At the HSE06 hybrid DFT level, F on C's site next to interstitial O in 4H-SiC (space group P63mc) (4H polytype, charge 0, spin 1/2, on the quasi-cubic site of C, about Cs symmetry, nucleus: Si with 4 C at 1.88 to 1.92 Å, 2.85 Å from the atom with the most spin, mean of 2 alike) (remark: probably depends on the cell's size; the isotropic part lacks core polarization) shows a ²⁹Si principal hyperfine coupling constant (smallest in magnitude) of -27.6 MHz, a ²⁹Si A-tensor principal component of second-largest magnitude of -28.3 MHz and a ²⁹Si principal hyperfine coupling constant of largest magnitude of -35.6 MHz.
At the harmonic transition-state theory on rev-vdW-DF2 level, the reaction Rh(EtCp)(cod)* + O* → Rh(cyclo[CH2CH2CHCHCH2CHCHCH])(EtCp)* + OH* on Rh(111) (cod: 1,5-cyclooctadiene) (remark: this method missed its lab check on barriers) shows a log₁₀(k_1/s⁻¹), forward step, per site with θ = 1 for each adsorbed reactant, T = 200 °C of 0.5, a log₁₀(k_1/s⁻¹), forward step, per site with θ = 1 for each adsorbed reactant, T = 300 °C of 2.6, a log₁₀(k_1/s⁻¹), forward step, per site with θ = 1 for each adsorbed reactant, T = 400 °C of 4.1 and a log10(k_rev/s⁻¹) at 300 °C, per site at unit coverages of -10.5.
According to r2SCAN meta-GGA, an O atom (bonded to 1 In and 3 Zn; 3.37 Å from the defect) at an O vacancy (charge 0; the missing O was bonded to 4 In; nearest metals In at 1.7 Å, In at 1.8 Å, In at 2.5 Å, Zn at 2.9 Å and In at 2.9 Å) in a-InZnO (In:Zn = 1:2) (remark: not checked against measurements; a learned potential made the glass; includes a lasting rearrangement of the glass; with the core hole its sign may differ) has an initial-state ΔBE(O 1s) vs. the O mean in the defect-free film of -0.36 eV and a defect-induced initial-state shift in the O 1s binding energy of the same atom of -0.03 eV.
According to transition-state theory on rev-vdW-DF2//r²SCAN+rVV10, butanal adsorbed on methylated amorphous SiO₂ with 2.8 Si-CH₃/nm² and 1.4 OH/nm² (model of SiOCH) (in-plane cell area 1.45 nm²) (remark: not checked against measurements; one patch of a glass that a learned potential made; the slab may have a lower form) has an Arrhenius activation energy E_a,des for desorption of the intact molecule, T = 250 °C of 0.69 eV, a log10(k_des/s⁻¹) for molecular desorption at 150 °C of 9.2, a log10(k_des/s⁻¹) for molecular desorption at 250 °C of 10.8, a log10(k_des/s⁻¹) for molecular desorption at 350 °C of 11.8 and a log10(k_des/s⁻¹) for molecular desorption at 450 °C of 12.6.
According to RPBE on rescaled rev-vdW-DF2 geometries, carbon ingress at the Co/Si-terminated (110) face of CoSi₂ (1.2 × 10¹⁴ C atoms/cm², from the preferred adsorption site to the preferred site up to 2.15 Å below the surface) (remark: not checked against measurements; a lower route may have been missed) has an overall energy barrier without zero-point correction of 0.81 eV.
According to ωB97M-V//r²SCAN+rVV10, HCl adsorbed on H-terminated Ge(110), with one H on each top Ge atom (not dissociated, surface concentration 0.74E14 cm-2) (remark: not checked against measurements) has an energy of adsorption, negative when adsorption is favorable of -0.14 eV.
According to B2GP-PLYP-D3(BJ)//ωB97X-D3(BJ), gaseous ZrHCl2 (name: dichlorohydridozirconium) (remark: not checked against measurements; a ground state's spin is unsure) has an adiabatic electron affinity (EA_a) of 1.22 eV and a vertical detachment energy of the anion of 1.39 eV.
At the r2SCAN meta-GGA level, V_O near the amorphous-Al₂O₃/ZnO(112̄0) interface (0.5 Å into the amorphous Al2O3 from interface 1, total charge 0, reaction: the O vacancy + H2 → 2 H on its cations) (remark: one path at one site in one model; the products have a lower arrangement; not checked against measurements) shows a final-state energy on the reaction path, measured from the unreacted neutral site and isolated H₂ of -0.17 eV.